Calculated properties

HSE06 gives Ga_{Cu}^{0} in Ga2Cu2SeTe3 [C2] (supercell of 32 atoms) a theoretical widest gap near the Fermi level of 0.764 eV and a theoretical gap between filled and empty levels of 0.000 eV.